Calculated properties

compound  symmetry  method  magnetization M [μB per atom]
bismuth monotelluride  P-3m1  r2SCAN+rVV10  0.00